Task: estimate the r²SCAN result for the Au5Cu3 (110) surface (P4/mmm, #123) (4.0 Å film).
Answer: DOS near EF (about ±0.2 eV) 0.295 states/eV per atom

Q: What does r²SCAN give for a neutral calcium-on-platinum antisite defect (12-fold site) in CaPt5Sb (P-1, #2) (42-atom cell, from the pure elements)?
A: The formation enthalpy is -2.33 eV.

Task: estimate the r²SCAN result for a (100) surface slab of YSc2Sb3 (about 8 Å thick ({110} on the underlying cubic axes), with Lu for the outermost Y).
Answer: DOS near EF (about ±0.2 eV) 0.199 states/eV per atom

Q: What does HSE12+SOC give for Ta3Nb2TiC6 (P-1, #2)?
A: The DOS near EF (about ±0.4 eV) is 0.263 states/eV per atom.

Q: What does PBEsol give for CoPd2Ni5 (R3m, #160)?
A: The DOS near EF (about ±0.4 eV) is 1.400 states/eV per atom, the spin polarization ratio near the Fermi energy is -63.69 % and the highest spin magnetic moment among all atomic sites is 1.827 Bohr magnetons.

Task: estimate the PBEsol result for CuIn6Sb2 (P-62m, #189).
Answer: minimum optical phonon frequency ω_min at the Γ point (imaginary modes negative) 30.00 cm^-1

Q: What does r²SCAN give for the Ru2Rh3Pt4 (100) surface (C2/m, #12) (5.5 Å film)?
A: The E_vac − EF is 4.97 eV.

Task: estimate the r2SCAN+D3(BJ) result for the Sc2Zr2Ag (110) surface (I4/mmm, #139) (6.7 Å film).
Answer: E_surf 1.56 J/m^2

Q: What does rVV10 give for an arsenic dopant on a bismuth site in Sr3Bi2Se6 (R-3m, #166) (1 in 6)?
A: The ΔE_sub is 0.93 eV.

Task: estimate the r2SCAN0 result for LiAg3Cl4 (I-42m).
Answer: median ħω of optical transitions 11.34 eV

Task: estimate the HSE06 result for the (11-20) surface of TlCdInBr6 (P312) (7.0 Å film).
Answer: E_vac − E_VBM 7.84 eV

Task: estimate the LDA result for Te substituting for P (site 2 of 5) in a sheet of AsP5 (1 in 25) (remark: doubtful).
Answer: E_vac − EF 4.40 eV

Q: What does PBEsol give for TaMo (I4/mmm, #139)?
A: The DOS near EF (about ±0.4 eV) is 0.643 states/eV per atom.

Task: estimate the r2SCAN+D3(BJ) result for LuCl2Br (C2/m, #12).
Answer: me* 0.91 m_0

Q: What does r2SCAN+SOC give for P substituting for S (4-fold site) in MgTa2S4 (Imm2) (1 in 20)?
A: The calculated energy gap between occupied and unoccupied states is 0.000 eV.

Q: What does PBEsol give for InGa4AlAs6 (P3, #143)?
A: The hole eff. mass (directional harmonic avg.) is 0.080 m_0.